compound & symmetry & system & functional & remark & result \\
\hline
product complex of the gas-phase ligand exchange Ir(acac)(CO)2 + BCl3 → IrCl(CO)2 + BCl2OC(CH3)(CHC(CH3)(O)) & - & singlet; acac: acetylacetonate & ωB97X-D3(BJ) & - & iridium–oxygen distance for the bond that the reaction cleaves 3.46 Å; Mayer bond order for the iridium–oxygen bond that undergoes cleavage in the reaction 0.00; boron–chlorine distance for the bond that the reaction cleaves 4.11 Å; Mayer bond order for the boron–chlorine bond that undergoes cleavage in the reaction 0.00; iridium–chlorine distance for the bond that the reaction forms 2.33 Å; bond order (Mayer) of the Ir–Cl bond formed on going from reactants to products 0.71 \\
N_Se adjacent to V_Se in the same Se plane, free-standing 2H-WSe₂ single layer & - & - & rev-vdW-DF2 & a lower bound, as the guest's own compounds aren't counted; not checked against measurements & formation energy in charge state 0, W-rich conditions, with N in equilibrium with N₂ gas 2.19 eV; formation energy in charge state 0, Se-rich conditions, with N in equilibrium with N₂ gas 3.67 eV \\
gaseous GaO(OH)⁻ & - & doublet, anion of: hydroxooxogallium & ωB97X-D3(BJ) & - & center-to-ligand d_min(Ga–O) 1.728 Å; maximum Ga–O distance (central atom to ligand) 1.885 Å; oxygen–gallium–oxygen angle 123 deg \\
amorphous HfO2 between TiN(001) electrodes with 5.2 more O per nm² & - & added O atom (bonded to 2 Ti at 1.87 to 1.90 Å and 1 Hf at 2.09 Å; 1.5 Å into the amorphous HfO2 from the electrode's outer plane) at interstitial O (1.5 Å into the amorphous HfO2 from the electrode's outer plane) in a stack & LAK ΔSCF on r2SCAN geometries & atoms' shifts narrowly missed their lab check; one small model of the interface; the stack has a lower, rebuilt form; includes a wider rearrangement of the stack; atoms move off their sites; the oxide's binding energies are probably too high & O 1s CEBE (zero at EF, scale calibrated to one measured line) 529.64 eV \\
magnesium–ruthenium neutral-atom pair in isolation & - & lowest state found, impact parameter b = 0, vs. Ecm & scalar-relativistic PBE0 & not checked against measurements & minimum approach distance at an energy of 1 eV 1.932 Å; minimum approach distance at an energy of 3 eV 1.760 Å; minimum approach distance at an energy of 10 eV 1.506 Å; minimum approach distance at an energy of 30 eV 1.250 Å; minimum approach distance at an energy of 100 eV 0.978 Å; minimum approach distance at an energy of 300 eV 0.731 Å \\
clean Ru(0001) & - & tricarbonyl(1,3-cyclohexadiene)ruthenium adsorbed on a full inhibitor layer of pyridine (bound by pyridine → pyridine*; 2.5 per nm²), less one molecule per cell,, 1.57 nm² supercell, gas pressure 10 Pa & transition-state theory on r2SCAN+rVV10 & not checked against measurements; with estimated vibrations & log₁₀ of the equilibrium fractional surface coverage of the undissociated molecule at 250 °C, reactions excluded 0.0 \\
beryllium–sodium neutral-atom pair in isolation & - & lowest-energy state found, μ > 0 for Na(δ+) polarity & scalar-relativistic r2SCAN & - & dipole moment at a separation of 0.25 Å -0.83 D; dipole moment at a separation of 0.3 Å -0.70 D; dipole moment at a separation of 0.35 Å -1.38 D; dipole moment at a separation of 0.4 Å -2.06 D; dipole moment at a separation of 0.45 Å -2.10 D; dipole moment at a separation of 0.5 Å -2.06 D \\
IrCl₂* + H* → IrCl* + HCl* step on the (111) surface of Ir & - & - & harmonic transition-state theory on RPBE//rev-vdW-DF2 & - & common logarithm of the rate constant of the back reaction in s⁻¹ per site, at 300 °C and unit coverages 12.2 \\
amorphous indium zinc oxide (In:Zn = 1:1 in atomic ratio) with interstitial hydrogen & - & charge state -1, hydroxyl group, O–Zn bonds 1.98 and 2.40 Å, O–In bond 2.30 Å, nearest H···O contact 1.66 Å & r²SCAN & a learned potential made the glass; this method's wavenumbers just missed their lab check & ν_O-H (harmonic) 3142 cm-1; d_O-H 0.991 Å; QB(H) 0.60 e \\
sodium–silver neutral-atom pair in isolation & - & lowest-energy electronic solution found, vs. two non-interacting atoms & scalar-relativistic PBE0 & not checked against measurements & interatomic potential at 0.2 Å 9478.5 eV; interatomic potential at 0.25 Å 5821.2 eV; interatomic potential at 0.3 Å 3814.7 eV; interatomic potential at 0.35 Å 2646.9 eV; interatomic potential at 0.4 Å 1905.3 eV; interatomic potential at 0.45 Å 1380.8 eV \\
wurtzite GaN & P6₃mc, No. 186 & arsenic dopant on a nitrogen site, charge 0, atom: As with 4 Ga at 2.25 to 2.26 Å, part of the defect & r²SCAN & - & As Bader charge q (ground state) -0.95 e \\
amorphous SiO2 with 1.4 free OH per nm² & - & etch step (*O)2SiF2 + H2O(g) → (*O)SiF2(OH) + *OH (H2O breaking the Si-O back bond; once the site has reacted with 1 HF), at the Si that starts bonded to F at 1.58, F at 1.58, O at 1.59 and O at 1.60 Å, whose 1.60 Å bond breaks, 1.45 nm² cell & r2SCAN+rVV10 & one patch of a glass that a learned potential made; one site of one small amorphous model; the surface is metastable, as it has a lower form & final-state length of the newly formed Si–O bond 1.61 Å; final-state length of the newly formed O–H bond 0.96 Å \\
rupture of the silicon–oxygen bond of the low-k organosilicate model compound Si(CH₃)₂F-OSiH₃ by the F⁻ anion in an aqueous medium & - & microsolvated by 3 extra waters, 1 mol/L etchant, associative route & PBE0-D3(BJ)/SMD//B3LYP-D4 & this method missed its lab check & effective activation Gibbs energy at 25 °C (maximum rise above the lowest preceding minimum, reactants included) 75.2 kJ mol⁻¹; log10 k (Eyring, per bond, k in s⁻¹, 25 °C, 1 M etchant) -0.4 \\
Al(CH₂CHCH₂)(C₂H₅)₂* dissociation into Al(CH₂CHCH₂)(C₂H₅)* and C₂H₅* on the Al/Rh-terminated RhAl(110) surface & - & - & RPBE//rev-vdW-DF2 & this method puts whole depositions too far uphill; a bond is so stretched that an adsorbate may be little more than its pieces & ΔrE for separately adsorbed species -0.41 eV \\
aqueous conversion of [Zn(C4H5NO4)(H2O)3] (octahedral, singlet, ligand bound by 1 amine N and 2 carboxyl O) to [Zn(C4H5NO4)(H2O)4] (octahedral, singlet, ligand bound by 1 amine N and 1 carboxyl O) & - & balanced by liquid water; ligand, in any protonation state: L-aspartate & ωB97M-V/SMD//B3LYP-D4 with no outer waters & not checked against measurements & standard Gibbs free energy change at 25 °C 17.9 kJ mol⁻¹ \\
clean (100) surface of TiN & - & C atom (in C4F5; bonded to 2 C, and to Ti of the surface) of reacted hexafluorobutadiene (split into C4F5 (on Ti) and F (on Ti)), adsorption density 0.86 nm⁻² & r2SCAN ΔSCF on r2SCAN+rVV10 geometries & not checked against measurements; other products may be lower & core-level C 1s binding-energy shift (relative to C bonded to 2 C and F in gaseous C4F6, after adding the adsorbate-free surface's work function) -7.27 eV; initial-state part of the C 1s shift (relative to C bonded to 2 C and F in gaseous C4F6, after adding the adsorbate-free surface's work function) -4.59 eV; final-state (screening) part of the C 1s shift (relative to C bonded to 2 C and F in gaseous C4F6, after adding the adsorbate-free surface's work function) -2.68 eV \\
the aqueous cleavage of the Si-O bond of Si(OH)3-OSO2OH (a cluster model of SiO2 in sulfuric acid) by water (helped by H3PO4) & - & 3 further explicit waters, etchant at 1 mol/L, associative path & PBE0-D3(BJ)/SMD//B3LYP-D4 & this method missed its lab check & effective activation Gibbs energy at 25 °C (maximum rise above the lowest preceding minimum, reactants included) 46.1 kJ mol⁻¹; log10 k (Eyring, per bond, k in s⁻¹, 25 °C, 1 M etchant) 4.7 \\
InGaZnO₄ in a low-density amorphous state at 4.75 g/cm³ & - & O atom (bonded to 1 Ga and 3 Zn; 3.69 Å from the defect) at interstitial H (charge -1; as a hydroxyl; nearest metals Zn at 2.4 Å, Zn at 2.4 Å, Zn at 2.5 Å, Zn at 2.5 Å and Ga at 2.6 Å) & HSE06 on r2SCAN geometries & such values missed their lab check; a learned potential made the glass; it may ionize in a larger cell; metals trap two of the electrons, and in HSE06 such forms are almost never as stable as charge +1 & C_Q(¹⁷O) 2.02 MHz \\
a free-standing (001) film of 6 cation layers cut from polar orthorhombic (Pca21) HfO2 & - & polar axis c, 1×2 cell, with 3 × (F⁻ added on the positive face and O replaced by F on the negative face) per 52 Å² cell & r2SCAN+rVV10 & not checked against measurements; it may have no barrier to the lower form; only metastable & effective coordination number (ECN) in cation layer 1, counting from the positively polarised face 5.8; effective coordination number (ECN) in cation layer 2, counting from the positively polarised face 6.7; effective coordination number (ECN) in cation layer 3, counting from the positively polarised face 6.7; effective coordination number (ECN) in cation layer 4, counting from the positively polarised face 6.7; effective coordination number (ECN) in cation layer 5, counting from the positively polarised face 6.7; effective coordination number (ECN) in cation layer 6, counting from the positively polarised face 5.5 \\
an N dangling bond (backed by two Si) near the interface of nitrided SiO2 on Si(110) & - & 0.2 Å into the Si from interface 2 & r²SCAN & one site in one model; the defect moves or rebonds away from this site; the same calculation in HSE06 failed its lab check & Fermi energy relative to the Si VBM at which charge states +1 and 0 are equally stable 0.34 eV \\
Fe grown pseudomorphically on Rh(100) & - & 1 monolayer & r2SCAN+rVV10 & - & electronic work function (EWF) 4.50 eV; shortest distance between the first layer and substrate Rh atoms 2.60 Å; QTAIM (Bader) charge per atom of the first layer 0.32 e; top-layer spin magnetic moment per atom (Hirshfeld, absolute value) 3.22 μB; d-band center (εd) of the topmost layer relative to EF -1.39 eV \\
electron-impact ion-pair formation from gas-phase MnO(OH)₂ yielding MnO(OH)⁺ and OH⁻ & - & - & CCSD(T)//ωB97X-D3(BJ) & not checked against measurements; some of this molecule's thresholds have a large triples correction; spin-contaminated & thermodynamic threshold (T = 0 K) 10.99 eV \\
reaction 2 Ni(tmeda)Cl2(g) + 4 SiHCl3(g) → Ni2Si(s) + 2 tmeda(g) + 3 SiCl4(g) + 4 HCl(g) & - & tmeda: tetramethylethylenediamine & RPBE//rev-vdW-DF2 & this method missed its lab check, putting depositions too far uphill & ΔEel for the reaction -0.60 eV; ΔG at 200 °C with each gas at 1 bar -2.89 eV; ΔG at 300 °C with each gas at 1 bar -3.31 eV; ΔG at 400 °C with each gas at 1 bar -3.73 eV \\
hydroxylated α-Al₂O₃(0001) surface with 15.3 bridging OH groups per nm² & - & C atom (in a molecule with no bond to the surface; bonded to 2 O and C) of intact adsorbed acetic acid, adsorption density 0.73 nm⁻² & r2SCAN ΔSCF on r2SCAN+rVV10 geometries & less sure, as electrons probably drifted into a level that the hole pulls down & BE(C 1s) relative to E_vac of the surface prior to adsorption (single-line experimental calibration) 293.65 eV \\
the reaction HCl* → Cl* + H* on Si-terminated CoSi2(111) precovered with 16.1 Si per nm² & - & 1.12 nm² cell & harmonic transition-state theory on optB88-vdW//rev-vdW-DF2 & the same calculation in rev-vdW-DF2 missed its lab check on clean surfaces' barriers & log₁₀ of the forward rate constant kf (s⁻¹) at 200 °C 9.7; log₁₀ of the forward rate constant kf (s⁻¹) at 300 °C 10.1; log₁₀ of the forward rate constant kf (s⁻¹) at 400 °C 10.4; common logarithm of the rate constant of the back reaction in s⁻¹ per site, at 300 °C and unit coverages -1.9; log₁₀ of the surface reaction probability per collision from the gas phase at 300 °C -2.2 \\
amorphous In-Ga mixed oxide with a molar In-to-Ga ratio of 3:1 & - & In atom (bonded to 5 O; 3.56 Å from the defect) at an O vacancy holding one H (charge -1; as H on metal; the missing O was bonded to 3 In and 1 Ga; nearest metals In at 2.0 Å, Ga at 2.1 Å, In at 2.5 Å, In at 3.3 Å and In at 3.6 Å) & r²SCAN & such values missed their lab check, which had only other elements; a learned potential made the glass; it may ionize in a larger cell; metals trap two of the electrons, and in HSE06 such forms are almost never as stable as charge +1; includes a lasting rearrangement of the glass & C_Q (e²qQ/h) of ¹¹⁵In 277 MHz; quadrupolar asymmetry parameter ηQ 0.49 \\
reaction 3 Rh(acac)(CO)2(g) + 2 Si2H6(g) → Rh3Si4(s) + 3 CH3CCH(g) + 3 CH2CO(g) + 6 CO(g) + 9/2 H2(g) + 3 H2O(g) & - & acac: acetylacetonate & ωB97M-V with measured sublimation enthalpies and rev-vdW-DF2's formation energy of the solid & this method missed its lab check & ΔH(298 K) of reaction 3.00 eV \\
CH₃C(CH)NC(CH₃)NC(CH₂)CH₂* + O* → CH₃C(C)NC(CH₃)NC(CH₂)CH₂* + OH* step on the (111) surface of Cu & - & - & RPBE//rev-vdW-DF2 & - & activation barrier with respect to the separately adsorbed reactants 1.50 eV \\
gaseous ZrF4(SMe2) & - & name: (dimethyl sulfide)tetrafluorozirconium & ωB97X-D3(BJ) & - & Zr partial atomic charge (Hirshfeld) 0.85 e; Hirshfeld (stockholder) charge of each F atom -0.28 e; Hirshfeld charge on the dimethyl sulfide ligand 0.28 e \\
[Ga(H₂O)₆]³⁺ + C₂H₃N₃ ⇌ [Ga(C₂H₃N₃)(H₂O)₅]³⁺ + H₂O in water & - & ligand, in any protonation state: 1,2,3-triazole & PBE0-D3(BJ)/SMD//B3LYP-D4 with no outer waters & the same calculation in ωB97M-V/SMD missed its lab check; the method's mean absolute error on like measurements is 8.8 log units & decadic logarithm of the complexation constant at 25 °C 2.1 \\
Cd₂Ba₃Sb₄ & C2/m, No. 12 & crystal structure from r²SCAN, cell edges b, c, a in order of increasing length & LAK + Boltzmann transport with a constant mean free path & not checked against measurements; without dispersion, so weakly bound layers or chains may lie too far apart; its Fermi surface is small, so slight doping could change this greatly & relative resistivity change in a transverse magnetic field (orbital effect, averaged over three axes, B times mean free path of 100 T nm) 7.3 %; relative resistivity change in a transverse magnetic field (orbital effect, averaged over three axes, B times mean free path of 1000 T nm) 180 %; orbital Δρ/ρ (B ∥ I, three-axis average, Bℓ = 100 T nm) 4.3 %; orbital Δρ/ρ (B ∥ I, three-axis average, Bℓ = 1000 T nm) 53 % \\
H-precovered 4H-SiC(0001̄) surface with bilayer steps, bare only where the reaction needs open sites & - & reaction SiH3CH3(g) → SiH2CH3* + H* (dissociative adsorption) at two neighbouring atoms of a step's edge (bare Si and bare Si), periodic surface cell, 2.62 nm² & r2SCAN+rVV10 & its electronic state is in doubt & ΔE_ZPE of the intrinsic activation barrier (adsorbed state → TS) -0.03 eV \\